First-principles data

| Compound | Symmetry | Case | Method | Remark | Result |
|---|---|---|---|---|---|
| Ge3Te4 | R-3m | - | rVV10 | - | lowest q = 0 optical phonon frequency ν_opt (minus sign if imaginary) 17.83 cm⁻¹ |
| MgAg2Cu | I4/mmm | - | HSE03 | - | D(E) averaged from about 0.2 eV below to about 0.2 eV above E_F 0.251 states/eV per atom; mean carrier speed at the Fermi energy 14.17 10⁵ m/s |
| NiAu5Cu6 | Cmmm | neutral Va_Au (site 3 of 3), calculated in a cell of 36 atoms | r2SCAN+rVV10+SOC | - | D(E) averaged from about 0.4 eV below to about 0.4 eV above E_F 0.349 states/eV per atom |
| LaAg2Zn2 | - | film with its surfaces parallel to the (100) planes, film thickness ~8 Å, plane indexed on the ordered lattice, Cu replacing the outermost Ag atoms | PBEsol | doubtful | D(E) averaged from about 0.2 eV below to about 0.2 eV above E_F 0.623 states/eV per atom |
| Ti2Ru | P4/mmm | neutral Va_Ti (13-fold site), calculated in a cell of 24 atoms | PBEsol | - | D(E) averaged from about 0.4 eV below to about 0.4 eV above E_F 0.802 states/eV per atom |
| LaRhGa | P6_3/mmc | - | HSE06 | - | D(E) averaged from about 0.4 eV below to about 0.4 eV above E_F 0.590 states/eV per atom |
| Ti7Nb3Ga3Sb3 | P-62m | neutral Ti vacancy (8-fold site), 32-atom cell | r²SCAN | - | mean outward relaxation of the nearest neighbours around the defect -0.082 angstrom; largest displacement magnitude among host-lattice atoms 0.174 angstrom |
| Sc2PtSn | P2_1/m | - | HSE06 | doubtful: it includes the strain energy of another functional's geometry | E_f -1.12 eV atom⁻¹ |
| MgSc2CSb | P2/m | B substituting for C, 1 in 6 | OFR2 | - | D(E) averaged from about 0.4 eV below to about 0.4 eV above E_F 0.405 states/eV per atom |
| Np2Pd2In | P4/mbm | (1 0 0) surface plane, slab thickness = 7.5 Å | MGGAC | not the ground state | magnetic moment 1.73 μB per atom |
| In2S3 | R-3c | (11-20) surface, 13.1 Å film | HSE06 | - | electron affinity (EA) 5.48 eV |
| GaAl3PAs3 | Amm2 | Pb substituting for Al (next to 4 As), 1 in 18 | PET-OMAD-S+D3(BJ) (machine-learned potential) | - | substitution energy 1.66 eV |
| MnFeSi4 | P4/mmm | Ge_Si (next to 4 Mn and 1 Si), 1 in every 36 substituted | r²SCAN | - | substitution energy 0.53 eV |
| Zn3SeTe2 | Cc | - | GAM | - | m_e* 0.10 m_0 |
| SrPd2Bi2 | P-1 | neutral Sr_Bi (4-fold site), 30-atom supercell, referenced to the pure elements | r2SCAN+rVV10+SOC | doubtful: it includes the strain energy of another functional's geometry | defect formation energy -0.51 eV |
| PbBiPO5 | P-1 | - | DD-r2SCANH | - | theoretical largest gap near E_F 5.745 eV; theoretical HOMO-LUMO gap 5.745 eV |
| ordered Zr0.5Ti0.5O2 | P2_1 | (0 0 1) surface plane, slab thickness = 10.2 Å | PET-OMat-S (machine-learned potential) | - | surface energy 2.18 J/m2 |
| FeCr2Se4 | C2/m | (1 1 0) surface plane, slab thickness = 6.8 Å | r²SCAN | - | workfunction 4.90 eV |
| Li2SrSnSe4 | I-42m | (1 0 0) surface plane, slab thickness = 10.5 Å | r²SCAN | - | electron affinity (EA) 4.12 eV |
| HfZr2Pd | P4/mmm | Cu_Pd, 1 in every 8 substituted | SOGGA | - | D(E) averaged from about 0.4 eV below to about 0.4 eV above E_F 0.942 states/eV per atom |
| Ta2W2O11 | R-3m | freestanding sheet, 1 monolayer | HISS | - | electron affinity (EA) 5.57 eV |
| InGa7Te3Se5 | P3m1 | Sn_Ga (site 3 of 7), 1 in every 21 substituted | rVV10 | doubtful | net spin magnetic moment per cell 0.241 Bohr magnetons; highest spin magnetic moment among all atomic sites 0.039 Bohr magnetons |
| Be2HgZn3Te6 | Cm | neutral Va_Te (site 1 of 6), 36-atom supercell, referenced to the pure elements | PET-OMat-S+D3(BJ) (machine-learned potential) | - | defect formation energy 3.28 eV |
| Ga3Al2N2As3 | R3m | (11-20) surface, 7.3 Å film | HSE03 | - | theoretical energy gap 1.72 eV |